Simulation summary

At the PBEsol level, BaAuSiGe$_2$ (space group #107) shows a phonon-limited in-plane resistivity ρ$_{ab}$ at room temperature of 12.80 uOhm cm, a 300 K lattice-scattering resistivity along c of 58.97 uOhm cm, an electron-phonon coupling constant λ of 0.367 and a mean free path of electrons at room temperature of 11.07 nm.
At the r2SCAN level, NbB$_4$ (space group #194) shows a phonon-limited in-plane resistivity ρ$_{ab}$ at room temperature of 35.30 uOhm cm, a 300 K lattice-scattering resistivity along c of 8.458 uOhm cm, an electron-phonon coupling constant λ of 0.502 and a mean free path of electrons at room temperature of 6.926 nm.
According to PBEsol, Ru$_2$Rh (space group #194) has a phonon-limited in-plane resistivity ρ$_{ab}$ at room temperature of 7.886 uOhm cm, a 300 K lattice-scattering resistivity along c of 8.524 uOhm cm, an electron-phonon coupling constant λ of 0.421 and a mean free path of electrons at room temperature of 6.989 nm.
At the PBEsol level, platinum monogermanide (space group #129) shows a phonon-limited in-plane resistivity ρ$_{ab}$ at room temperature of 11.58 uOhm cm, a 300 K lattice-scattering resistivity along c of 10.52 uOhm cm, an electron-phonon coupling constant λ of 0.201 and a mean free path of electrons at room temperature of 20.30 nm.
According to PBEsol, Nb$_2$Pt (space group #140) (lattice parameters set to Nb$_2$Co values) has a phonon-limited in-plane resistivity ρ$_{ab}$ at room temperature of 51.05 uOhm cm, a 300 K lattice-scattering resistivity along c of 53.09 uOhm cm, an electron-phonon coupling constant λ of 0.826 and a mean free path of electrons at room temperature of 2.038 nm.
According to r2SCAN, Zr$_3$O (space group #167) (lattice parameters set to Zr$_3$N values) (remark: doubtful) has a phonon-limited in-plane resistivity ρ$_{ab}$ at room temperature of 86.19 uOhm cm, a 300 K lattice-scattering resistivity along c of 36.55 uOhm cm, an electron-phonon coupling constant λ of 0.220 and a mean free path of electrons at room temperature of 6.108 nm.
At the PBEsol level, ZrTi$_2$W (space group #123) (remark: doubtful) shows a phonon-limited in-plane resistivity ρ$_{ab}$ at room temperature of 57.41 uOhm cm, a 300 K lattice-scattering resistivity along c of 97.94 uOhm cm, an electron-phonon coupling constant λ of 1.734 and a mean free path of electrons at room temperature of 1.022 nm.
At the r2SCAN level, ZrTiN2 (space group P-6m2) shows a phonon-limited in-plane resistivity ρ$_{ab}$ at room temperature of 31.28 uOhm cm, a 300 K lattice-scattering resistivity along c of 12.25 uOhm cm, an electron-phonon coupling constant λ of 0.388 and a mean free path of electrons at room temperature of 7.943 nm.
At the r2SCAN level, YPd$_2$As$_2$ (space group #164) (lattice parameters set to YCu$_2$As$_2$ values) shows a phonon-limited in-plane resistivity ρ$_{ab}$ at room temperature of 24.23 uOhm cm, a 300 K lattice-scattering resistivity along c of 24.43 uOhm cm, an electron-phonon coupling constant λ of 0.455 and a mean free path of electrons at room temperature of 6.346 nm.
At the r2SCAN level, Ti$_2$InN MAX phase shows a phonon-limited in-plane resistivity ρ$_{ab}$ at room temperature of 33.11 uOhm cm, a 300 K lattice-scattering resistivity along c of 36.47 uOhm cm, an electron-phonon coupling constant λ of 0.454 and a mean free path of electrons at room temperature of 6.436 nm.
According to r2SCAN, Zr$_6$Si$_2$P (space group #189) (lattice parameters set to Zr$_6$Al$_2$P values) has a phonon-limited in-plane resistivity ρ$_{ab}$ at room temperature of 78.56 uOhm cm, a 300 K lattice-scattering resistivity along c of 15.11 uOhm cm, an electron-phonon coupling constant λ of 0.185 and a mean free path of electrons at room temperature of 10.66 nm.
At the r2SCAN level, SrNbIr$_2$Al (space group #119) shows a phonon-limited in-plane resistivity ρ$_{ab}$ at room temperature of 57.57 uOhm cm, a 300 K lattice-scattering resistivity along c of 65.29 uOhm cm, an electron-phonon coupling constant λ of 0.511 and a mean free path of electrons at room temperature of 3.241 nm.
According to PBEsol, HfNb$_3$Ti$_2$N$_6$ (space group #156) (lattice parameters set to HfNb$_3$V$_2$N$_6$ values) has a phonon-limited in-plane resistivity ρ$_{ab}$ at room temperature of 45.08 uOhm cm, a 300 K lattice-scattering resistivity along c of 87.28 uOhm cm, an electron-phonon coupling constant λ of 0.430 and a mean free path of electrons at room temperature of 4.467 nm.
At the r2SCAN level, Sr$_2$LaAl$_9$ (space group #166) shows a phonon-limited in-plane resistivity ρ$_{ab}$ at room temperature of 33.84 uOhm cm, a 300 K lattice-scattering resistivity along c of 44.41 uOhm cm, an electron-phonon coupling constant λ of 0.481 and a mean free path of electrons at room temperature of 6.140 nm.
At the r2SCAN level, Ru$_7$Rh (space group #187) shows a phonon-limited in-plane resistivity ρ$_{ab}$ at room temperature of 8.014 uOhm cm, a 300 K lattice-scattering resistivity along c of 9.823 uOhm cm, an electron-phonon coupling constant λ of 0.457 and a mean free path of electrons at room temperature of 7.163 nm.
According to r2SCAN, TaAgZn$_2$ (space group #99) (lattice parameters set to TaCuZn$_2$ values) has a phonon-limited in-plane resistivity ρ$_{ab}$ at room temperature of 7.321 uOhm cm, a 300 K lattice-scattering resistivity along c of 11.30 uOhm cm, an electron-phonon coupling constant λ of 0.217 and a mean free path of electrons at room temperature of 16.04 nm.